At the r²SCAN level, neutral V_H (site 1 of 2) in alpha-CaB2H8 [Fddd] (44-atom cell) (remark: doubtful: two programs disagree under PBEsol) shows a largest single-site spin moment (m_max) of 0.332 Bohr magnetons. At the OFR2 level, Ga_Pb in TiPdPb [F-43m] (1 in 8) (remark: doubtful: it includes the strain energy of another functional's geometry) shows a substitution energy E_sub of -0.26 eV. At the HSE12 level, the (110) facet of Zr3Nb2N5 [C2/m] (12.0 Å film) shows a density of states within about 0.2 eV of the Fermi energy of 0.228 states/eV per atom. According to r2SCAN+rVV10, the (110) facet of Y3Rh2In [P4/mmm] (9.5 Å film) (remark: doubtful) has a density of states within about 0.2 eV of the Fermi energy of 0.709 states/eV per atom. At the HSE06 level, Se substituting for Sb in CsSnSb [P3m1] (1 in 9) (remark: doubtful: it includes the strain energy of another functional's geometry) shows a substitution energy E_sub of -0.02 eV. According to HSE06, SrSiVBiO8 [P3] has a conduction-band effective mass of 0.76 m₀. According to PBEsol, the (11-20) facet of Sc2ZrN2 [R-3m] (11.2 Å film) has a surface energy γ of 2.24 J m-2. According to OFR2, Y6PSe3S2 [C2/m] has a density of states within about 0.4 eV of the Fermi energy of 0.389 states/eV per atom. At the PBEsol level, P_Se (next to 4 Cd) in BeCd4Se5 [I-4] (1 in 15) (remark: doubtful) shows a total magnetic moment per cell of 0.001 Bohr magnetons and a largest single-site spin moment (m_max) of 0.000 Bohr magnetons. According to HSE06, Zn_Mg in Mg2MoPd9 [P4/mmm] (1 in 8) has a substitution energy E_sub of 0.62 eV. At the PBEsol level, the (100) facet of FrCdP [P4/nmm] (11.2 Å film) shows a theoretical smallest valence-to-conduction band gap at the same k-point of 0.248 eV. According to PBEsol, Ca substituting for Y in YZn6Ga2 [P4/mmm] (1 in 4) (remark: doubtful) has a substitution energy E_sub of 0.45 eV. At the HSE06 level, α-pentatantalum trisilicide shows a density of states within about 0.4 eV of the Fermi energy of 0.287 states/eV per atom. At the r²SCAN level, C_N (site 3 of 4) in Hf6ZrN7 [C2/m] (1 in 21) (remark: doubtful) shows a substitution energy E_sub of 0.94 eV. At the HSE06 level, Y_Nb in B-niobia (1 in 8) shows a theoretical E_LUMO − E_HOMO of 0.480 eV, a total magnetic moment per cell of 2 Bohr magnetons and a largest single-site spin moment (m_max) of 0.687 Bohr magnetons. According to r2SCAN+D3(BJ), a neutral Hf vacancy in HfTaSSe3 [P3m1] (24-atom cell) has a mean outward relaxation of the nearest neighbours around the defect of -0.003 Å and a greatest distance moved by any host atom of 0.040 Å. According to r²SCAN, neutral V_N in KH2N [P2_12_12] (32-atom cell, from the pure elements) has a defect formation enthalpy ΔHf of 2.82 eV. At the PBEsol level, Zn4Sn4AsP5Sb2 [P1] shows a ΔE_mix vs. C2 Zn2Sn2As3Sb and C2 Zn2Sn2P3Sb of -0.496 meV per atom. At the mBEEF level, the (100) facet of K2MgGeS4 [I-42m] (7.6 Å film) shows an IP of 6.72 eV. At the r2SCAN+D3(BJ)-ATM level, the (10-10) facet of Sc2Zn2O5 [P-3m1] (5.5 Å film) shows an IP of 6.63 eV. According to r²SCAN, a 2D sheet of ordered MoSe0.5Te1.5 [P2/m] (2 layers) has an EA of 4.10 eV. According to HISS+SOC, the (010) facet of K3LaF6 [C2/m] (13.3 Å film) has a theoretical smallest valence-to-conduction band gap at the same k-point of 8.070 eV. At the PET-OMat-S+D3(BJ) (machine-learned potential) level, Cd3Se2Te [Fdd2] shows a volume per atom of 30.6 A^3/atom. At the PBEsol level, MnAu2Al [P4/mmm] (remark: not the ground state; doubtful: it relaxed to a cell whose proportions differ from the given one's by over 8%) shows a density of states within about 0.4 eV of the Fermi energy of 0.570 states/eV per atom, a spin polarisation near the Fermi level of -38.27 % and a largest single-site spin moment (m_max) of 3.729 Bohr magnetons.